compound & space group & case & theory & remark & threshold energy hν for an absorption coefficient of 1 per micron [eV] \\
\hline
triclinic Be$_2$Si$_6$H$_{11}$ & P$\bar{1}$ & - & r2SCAN with independent particles and HSE06's gap, where absorption reaches 1 per μm & by direct transitions alone, 0.33 eV above the indirect gap & 3.42 \\
trigonal Mn$_2$PtO$_6$ & P$\bar{3}$1m & gap: own, wavelength: 589, thickness: 500 & r2SCAN+U with independent particles and r2SCAN+U's gap, where absorption reaches 1 per μm & - & 1.27 \\